First-principles data

Si DB with Si_2O backbonding near the HfO2/Si(001) interface, 0.6 Å into the Si from interface 2, the lower (001) face of Si against HfO2, total charge 0, reaction: Si-H + HF → Si-F + H2
functional: r²SCAN
remark: one path at one site in one model; not checked against measurements
energy of the initial state relative to the neutral passivated site alone and HF in the gas: -0.10 eV
energy of the transition state relative to the neutral passivated site alone and HF in the gas: 1.02 eV
energy of the final state relative to the neutral passivated site alone and HF in the gas: -1.36 eV
reaction energy from separated reactants to separated products: -1.38 eV

rutile O2Sn (P4_2/mnm), Cr_Sn, charge +1, spin 1/2, about D2h symmetry, nucleus: Sn with 6 O at 2.05 to 2.14 Å, 3.72 Å from the atom with the most spin, mean of 4 alike
functional: PBEsol on HSE06 geometries
remark: the ground state is unsure
net spin on the atom (in its Voronoi cell): 0.002 electrons

vitreous GeSe2, one HCl molecule
functional: transition-state theory on rev-vdW-DF2 on r2SCAN+rVV10 geometries
remark: not checked against measurements; a learned potential made the glass; may hold only below about 10^4 Pa; uncertain by an order of magnitude or more; a real film may be far more permeable; in some cells the gas only turns or shifts at the saddle, or the barrier is only a lower bound for its path, or a lower path may be missing, or the top is approximate, as no saddle converged, or one of the path's saddles is unconfirmed, so the barrier may be too low
log10 of the permeability in mol/(m s Pa) (dilute gas, 25 °C, median over 5 cells): -24.2

cleavage of the Ti–O bond by H3PO4 in water for the Ti(OH)3-OTi(OH)3 cluster model of TiO2, 4 added explicit waters, c(etchant) = 1 mol/L, via initial addition of the new group to the metal
functional: LC-ωPBE-D3(BJ)/SMD//B3LYP-D4
remark: this method missed its lab check; includes the metal's uptake of water; the metal may hold too few waters; forms with a further bridge, which can be much lower, were left out
Gibbs energy of the reactant complex relative to the separated reactants (25 °C): -27.9 kJ/mol
Gibbs energy of the first transition state relative to the separated reactants (Ti-O forms, 25 °C): -15.3 kJ/mol
Gibbs energy of the intermediate relative to the separated reactants (with the bond whole and a new group other than water on the metal, 25 °C): -39.2 kJ/mol
Gibbs energy of the second transition state relative to the separated reactants (Ti-O breaks, 25 °C): 4.7 kJ/mol
Gibbs energy of the product complex relative to the separated reactants (25 °C): -8.9 kJ/mol

hydroxylated α-Al2O3 (0001) facet with bridge-bonded OH at a surface concentration of 15.3/nm², C atom (in C5O5W; bonded to O and W; C-O 1.15 Å, C-W 1.96 Å) of the adsorbed product of the step W(CO)6 → W(CO)5* + CO, 0.73 nm⁻² coverage
functional: r2SCAN on r2SCAN+rVV10 geometries
remark: the product may have lower forms
Bader charge of C (ground state): 0.82 e
Bader charge of C (with the core hole, counting its charge): 0.22 e
adsorbate's gain of Bader electrons with the core hole (which overstates the charge transfer): 0.14

NO/β-Si3N4(0001) (clean surface), not dissociated, surface concentration 0.67E14 cm-2
functional: rev-vdW-DF2//r2SCAN+rVV10
remark: not checked against measurements; the surface is metastable, as it has a lower form
adsorption energy (negative if bound): -2.12 eV

Ca-doped wurtzite ZnS with Ca on 41.7% of cation sites, fully relaxed, single Zn28Ca20S48 SQS
functional: r2SCAN+rVV10
remark: not checked against measurements
longitudinal sound speed along c at open circuit: 4.92 km/s

Nb at the Σ7 (0001) twist grain boundary in hcp Ru, substituting for Ru 1.1 Å from the boundary plane, one solute atom per 1.33 nm²
functional: r²SCAN
remark: this method missed its lab check
segregation energy from a substitutional site in bulk Ru (negative if bound): -0.30 eV

SiClF3(ads) on CoSi2(110) with Co/Si termination
functional: RPBE//rev-vdW-DF2
remark: the same calculation in rev-vdW-DF2 missed its lab check
adsorption energy (negative if bound): 0.14 eV
formation energy (against HF(g), SiH4(g), HCl(g) and H2(g)): -4.02 eV

amorphous indium zinc oxide with an atomic In:Zn ratio of 2:1, O atom (bonded to 3 In and 1 Zn at 1.88 to 2.24 Å), pristine structure from quench run 8
functional: HSE06 on r2SCAN geometries
remark: such values missed their lab check; a learned potential made the glass
quadrupole coupling C_Q of ¹⁷O: -2.27 MHz

adsorbed Cr monomer at a type-B step (triangular microfacet) on Rh(111)
functional: PBEsol
remark: the same calculation in r2SCAN+rVV10 missed its lab check on metal adatoms
adsorption energy at the step's foot, from the free atom (negative if bound): -4.348 eV

rock-salt MgO, Sc_Mg-Al_Mg pair, q = +1, S = 1/2, approximately C_2v symmetry
functional: PBEsol on HSE06 geometries
net spin on all the Al atoms: 0.01 electrons
net spin on all the Mg atoms: 0.29 electrons
net spin on all the O atoms: 0.30 electrons
net spin on all the Sc atoms: 0.40 electrons